First-principles data

At the harmonic transition-state theory on r2SCAN+rVV10//rev-vdW-DF2 level, SiH2Cl2(ads) → SiH2Cl(ads) + Cl(ads) on the Rh(100) surface (remark: the same calculation in rev-vdW-DF2 missed its lab check on barriers; it probably has a faster way to split; no saddle was found on the path; a reactant or product has no intact minimum; further bonds break past the saddle) shows a log10 of the reactive uptake coefficient per gas-surface collision at T = 300 °C of 0.0. At the DFT-PBEsol level, a lone Ag adatom at a square-microfaceted A step on Ru(0001) shows an adatom energy at the step bottom relative to the terrace of -0.700 eV. According to ωB97X-D3(BJ), the prereaction complex for gas-phase formation of Mo(OH)4Cl and HCl from Mo(OH)3Cl2 and H2O by protonolysis (doublet) has a r_H–Cl (bond formed during the reaction) of 2.98 Å and a MBO of the H–Cl bond that forms in the reaction of 0.00. According to DFT-r2SCAN, a Zn atom (bonded to 4 O; 2.29 Å from the defect) at an O vacancy holding two H (charge 0; as two H on metals; the missing O was bonded to 4 Zn; nearest metals Zn at 1.9 Å, Zn at 1.9 Å, Zn at 2.3 Å, Zn at 2.4 Å and Zn at 3.1 Å) in amorphous InZnO_x (In/Zn = 1/5) (remark: not checked against measurements; a learned potential made the glass; with the core hole its sign may differ) has an initial-state contribution to the Zn 1s binding energy shift from the average over Zn atoms in the defect-free film of 0.24 eV and an initial-state contribution to the Zn 1s binding energy shift, referenced to the same atom with no defect present of 0.31 eV. At the LAK on r2SCAN geometries level, an O atom (bonded to 2 Ga and 1 Zn; to 3 Ga and 1 Zn without the defect; 3.19 Å from the defect) at interstitial H (charge +1; as a hydroxyl; nearest metals Ga at 2.4 Å, Ga at 2.4 Å, Ga at 2.6 Å, Zn at 2.7 Å and Zn at 3.1 Å) in amorphous GaZnO_x (Ga/Zn = 5/1) (remark: such values missed their lab check; a learned potential made the glass) shows a ¹⁷O quadrupolar coupling constant C_Q of 4.16 MHz. According to HSE06 on r2SCAN geometries, a Zn atom (bonded to 5 O; 3.53 Å from the defect) at interstitial H (charge -1; as a hydroxyl; nearest metals Ga at 2.5 Å, Ga at 2.5 Å, In at 2.6 Å, In at 2.7 Å and In at 2.8 Å) in amorphous 4:1:1 indium-gallium-zinc oxide (remark: such values missed their lab check; a learned potential made the glass; the structure isn't a minimum in HSE06; metals trap two of the electrons, and in HSE06 such forms are almost never as stable as charge +1) has a ⁶⁷Zn NQCC (C_Q) of 22.1 MHz. According to r2SCAN + T-matrix and Boltzmann transport, Si-site Y (Y_Si) in zinc-blende silicon carbide (neutral, 1 unpaired electron, 1e20 defects/cm³) (remark: this method missed its lab check; leaves out scattering by the defect's spin or reorientation) has a mean phonon-defect scattering rate τ⁻¹ at 2 THz from the mass perturbation V_M alone of 0.37 ns⁻¹, a mean phonon-defect scattering rate τ⁻¹ at 3 THz from the mass perturbation V_M alone of 2.5 ns⁻¹, a mean phonon-defect scattering rate τ⁻¹ at 4 THz from the mass perturbation V_M alone of 14 ns⁻¹, a mean phonon-defect scattering rate τ⁻¹ at 6 THz from the mass perturbation V_M alone of 270 ns⁻¹, a mean phonon-defect scattering rate τ⁻¹ at 8 THz from the mass perturbation V_M alone of 100 ns⁻¹ and a mean phonon-defect scattering rate τ⁻¹ at 12 THz from the mass perturbation V_M alone of 54 ns⁻¹. According to B3LYP-D4/C-PCM, the first transition state in the aqueous cleavage of the Si-Si bond of Si(OH)3-Si(GeH3)3 (a cluster model of SiGe) by HF (3 further explicit waters, etchant at 1 mol/L, associative path; at this point: Si-F forms and H transfer) has a d(Si–Si) for the bond to the leaving group of 2.337 Å, an imaginary-mode frequency ν_i (magnitude) of 155 cm⁻¹, an incipient Si–F bond length of 2.202 Å and an angle between the forming bond and the leaving-group bond of 81 °.